Computed values

r²SCAN predicts that a neutral Al vacancy (site 2 of 2) in Ga3Al4As7 (space group Imm2) (28-atom cell) (remark: doubtful: the moment doesn't fit the electron count, so bands are partly filled on this k-mesh) has a net spin moment of the cell of 1.147 μB and a largest spin moment on one atom of 0.238 μB.

PBEsol+SOC predicts that a Rh atom occupying a Mg lattice site (Rh_{Mg}) in wurtzite MgTe (1/18 substitution) has a net spin moment of the cell of 2.972 μB, a largest spin moment on one atom of 1.505 μB and a largest orbital moment on one atom, in size of 0.242 μB.

r²SCAN predicts that a neutral N monovacancy (V_{N}) (site 3 of 5) in ordered Ga0.4Al0.6N (space group #160) (supercell of 40 atoms) (remark: doubtful) has a net spin moment of the cell of 0.125 μB and a largest spin moment on one atom of 0.008 μB.

r²SCAN gives a W atom occupying a Si lattice site (W_{Si}) in β-Y2Si2O7 (space group #12) (1/6 substitution) a net spin moment of the cell of 2 μB and a largest spin moment on one atom of 0.901 μB.

PBEsol gives a neutral Ga-on-As antisite (site 5 of 6) in InGaAl4As6 (space group Pm) (24-atom cell) (remark: doubtful) a net spin moment of the cell of 0.152 μB and a largest spin moment on one atom of 0.022 μB.

r²SCAN predicts that Ge substituting for Bi (site 1 of 2) in SiBi4Se7 (space group P-3m1) (1 in 12) (remark: doubtful: the moment doesn't fit the electron count, so bands are partly filled on this k-mesh) has a net spin moment of the cell of 0.514 μB and a largest spin moment on one atom of 0.037 μB.

PBEsol predicts that a B atom occupying a C lattice site (B_{C}) in calcite CaCO3 (1/8 substitution) has a net spin moment of the cell of 0.999 μB and a largest spin moment on one atom of 0.186 μB.

PBEsol predicts that a Ga atom occupying a Mg lattice site (Ga_{Mg}) (site 3 of 3) in ordered MgS0.25Te0.75 (space group #31) (1/16 substitution) has a net spin moment of the cell of 0.926 μB and a largest spin moment on one atom of 0.202 μB.

PBEsol gives a Fe atom occupying a Co lattice site (Fe_{Co}) in HCoOCl (space group #186) (12.5% Fe doping) a net spin moment of the cell of 25 μB and a largest spin moment on one atom of 3.642 μB.

r2SCAN+SOC predicts that a W atom occupying a Ti lattice site (W_{Ti}) in Mg2TiO4 (space group #91) (1/4 substitution) has a net spin moment of the cell of 1.956 μB, a largest spin moment on one atom of 1.212 μB and a largest orbital moment on one atom, in size of 0.263 μB.

r²SCAN predicts that an In atom occupying a Ge lattice site (In_{Ge}) in Sr2GeO4 (space group #70) (1/4 substitution) has a net spin moment of the cell of 1 μB and a largest spin moment on one atom of 0.198 μB.

r2SCAN+rVV10 gives a Fe atom occupying a Co lattice site (Fe_{Co}) (3-fold site) in Rb5Co2O4 (space group #2) (1/8 substitution) a net spin moment of the cell of 21 μB and a largest spin moment on one atom of 3.170 μB.

MS-PBEl predicts that a neutral Al monovacancy (V_{Al}) (15-fold site) in Fe5Al3B2 (space group #127) (supercell of 40 atoms) (remark: doubtful) has a net spin moment of the cell of 25.07 μB.

r2SCAN+D3(BJ) gives a Sn atom occupying an Al lattice site (Sn_{Al}) (site 2 of 2) in ordered Ga0.5Al0.5P0.125As0.875 (space group #146) (1/8 substitution) a net spin moment of the cell of 0.926 μB and a largest spin moment on one atom of 0.090 μB.

PBEsol predicts that Hf substituting for Np in NpSi3 (space group P4/mmm) (1 in 8) (remark: doubtful) has a net spin moment of the cell of 2.513 μB.

r2SCAN+D3(BJ)-ATM gives a neutral vanadium-on-Cu antisite defect (2-fold site) in vesignieite BaH2Cu3V2O10 (space group #12) (supercell of 36 atoms) (remark: not the ground state) a net spin moment of the cell of 6 μB.

r²SCAN predicts that ordered Li2MnBr3.5Cl0.5 (space group #44) (dopants far apart) has a net spin moment of the cell of 20 μB, a largest spin moment on one atom of 4.600 μB and an interaction energy of the pair (negative for attraction) of -0.002 eV.

PBEsol predicts that a Sb atom occupying a Ge lattice site (Sb_{Ge}) in GeO2 (space group #82) (1/12 substitution) has a net spin moment of the cell of 1 μB and a largest spin moment on one atom of 0.215 μB.

r2SCAN+D3(BJ)-ATM gives a Bi atom occupying a Ge lattice site (Bi_{Ge}) (site 2 of 2) in ordered Sn0.25Ge0.75O2 (space group #5) (1/6 substitution) a net spin moment of the cell of 1 μB and a largest spin moment on one atom of 0.279 μB.

LDA predicts that Nb substituting for Zr in K2Li2ZrTe4 (space group C222) (1 in 4) has a net spin moment of the cell of 1 μB and a largest spin moment on one atom of 0.658 μB.

r²SCAN gives a neutral N monovacancy (V_{N}) (site 2 of 3) in In2Al4N3P3 (space group #156) (supercell of 48 atoms) (remark: doubtful: the moment doesn't fit the electron count, so bands are partly filled on this k-mesh) a net spin moment of the cell of 0.778 μB and a largest spin moment on one atom of 0.036 μB.

PBEsol predicts that Co substituting for Mn (site 2 of 2) in α-MnMoO4 (space group C2/m) (1 in 4) (remark: not the ground state; doubtful: the cell isn't fully relaxed) has a net spin moment of the cell of 17.59 μB and a largest spin moment on one atom of 3.998 μB.

r²SCAN predicts that a F atom occupying an O lattice site (F_{O}) (site 7 of 8) in SiO2 (space group #1) (1/16 substitution) has a net spin moment of the cell of 1 μB and a largest spin moment on one atom of 0.299 μB.

r²SCAN gives a neutral Sc monovacancy (V_{Sc}) in ScIn2N3 (space group #71) (supercell of 30 atoms) a net spin moment of the cell of 2.998 μB and a largest spin moment on one atom of 0.278 μB.